Calculated properties

| Formula | Space group | System | Theory | Remark | Result |
|---|---|---|---|---|---|
| ordered Cd₀.₅Zn₀.₅S | P3m1, No. 156 | - | LDA | - | calculated minimum direct band gap 1.484 eV |
| ordered Ge₀.₂₅Sn₀.₇₅O₂ | C2/m, No. 12 | - | PBEsol | - | reciprocal of the direction-averaged inverse hole effective mass 1.462 m_0; modulus of rigidity (Hill average) 96.14 GPa; Young's modulus E in the Hill approximation 248.0 GPa; Poisson's ratio (Voigt–Reuss–Hill average) 0.290; polycrystalline P-wave velocity 6.947 km s⁻¹ |
| B2 CoFe | - | biaxial ε∥ = +2%, (001) plane | MEAM (force field) | - | E_strain 4.602 meV per atom; half-trace of the in-plane stress tensor (compression negative) 3.253 GPa |
| Ge₄S₂SeTe | Pm, No. 6 | +2% (001) biaxial strain, out-of-plane dimension fixed | rev-vdW-DF2 | - | E_strain 4.904 meV per atom; half-trace of the in-plane stress tensor (compression negative) 1.677 GPa |
| ScInAl2N4 | Pm | - | PW91 | - | cell volume per atom 13.0 Å³/atom |
| ordered Ru₂Si₀.₂₅Ge₀.₇₅ | P6̄m2, No. 187 | - | SevenNet-0 (machine-learned potential) | without LO-TO splitting | highest Γ-point phonon frequency 307 cm^-1 |
| CaO₆Sn₂Sr | P4/mmm, No. 123 | - | PBE | - | cell volume per atom 13.6 Å³/atom |
| BAlNP | R3m | - | LDA | - | ΔHf -0.97 eV/atom |
| FeSeO₄ (iron(II) selenate) | Cmcm, No. 63 | - | HSE06 | not the ground state | maximum site-projected spin moment 1.871 Bohr magnetons |
| Nb₂Se₅Te₃W₂ | P3m1, No. 156 | biaxial ε∥ = +1%, (0001) plane | PBEsol | - | average DOS within approximately ±0.4 eV of the Fermi level 0.413 states/eV per atom |
| TaNbN2 | P321 | - | PBEsol | - | average DOS within approximately ±0.4 eV of the Fermi level 0.121 states/eV per atom |
| As₂P₂Zn₄Zr | P4/mmm, No. 123 | biaxial ε∥ = +1%, (001) plane | PBEsol | - | cell volume per atom 19.5 Å³/atom |
| ordered W₀.₅Mo₀.₅Se₃ | P4/mmm, No. 123 | - | r²SCAN | - | average DOS within approximately ±0.2 eV of the Fermi level 0.732 states/eV per atom |
| Ba2ZrSnO6 | Fm-3m | - | revTPSS | - | ΔHf -2.86 eV/atom |
| Na6SiWO8 | P2 | - | PET-OMat-S (machine-learned potential) | without LO-TO splitting | highest Γ-point phonon frequency 822 cm^-1 |
| Na3OCl | Pm-3m | -1% biaxial strain in the (001) plane | r²SCAN | without LO-TO splitting | highest Γ-point phonon frequency 446 cm^-1 |